Simulation summary

Compound, Symmetry, Method, Result, lab value
Tb4MgIr, F-43m, DFT (r2SCAN), Tb 5d orbital occupancy per atom 2.2; EF-referenced center of mass of the occupied Tb 5d partial DOS -1.53 eV; Ir 5d orbital occupancy per atom 8.1; EF-referenced center of mass of the occupied Ir 5d partial DOS -2.81 eV, -
Y2TiRh5B2, P4/mbm, DFT (r2SCAN), ε2 at 0.5 eV excluding the intraband (Drude) term 61; ε2 at 0.75 eV excluding the intraband (Drude) term 46; ε2 at 1 eV excluding the intraband (Drude) term 29; ε2 at 1.25 eV excluding the intraband (Drude) term 20; ε2 at 1.5 eV excluding the intraband (Drude) term 17; ε2 at 2 eV excluding the intraband (Drude) term 16, -
V3S4, C2/m, DFT (r2SCAN), G 64.3 GPa; Young's modulus 154 GPa; Poisson ratio 0.20; density 4.01 g/cm3; hydrostatic bulk modulus 83.3 GPa; universal anisotropy factor AU 0.24, -
Cu1 Pt8 Y3, #160, DFT (r2SCAN), real permittivity ε′ at 633 nm 5.2; absorptive part ε2 of the complex permittivity for 633 nm light 24, -
YbNiSn, Pnma, DFT (r2SCAN), calculated VBM–CBM gap 0.00 eV, "band gap 0 eV (a metal, no gap)"
Pt1 Ta2 Ti1, #131, DFT (r2SCAN), principal component of the electric field gradient at the titanium site 1.92 ×10²¹ V/m²; asymmetry parameter of the electric field gradient at Ti 0.00; Ti quadrupolar coupling magnitude 11.5 MHz; highest Ti NQR frequency 2.46 MHz; principal component of the electric field gradient at the tantalum site 14.5 ×10²¹ V/m²; asymmetry parameter of the electric field gradient at Ta 0.41, -
Cs1 N2 O6 Rb1, #15, DFT (r2SCAN), electron effective mass at 4° from [101] 1.8 m₀; electron m* (∥ b) 2.1 m₀; electron effective mass at 8° from [101̄] 4.5 m₀, -
Br4 I2 Tl2 V1, #71, r²SCAN+U+rVV10, cell volume per atom 32.1 Å³ per atom, -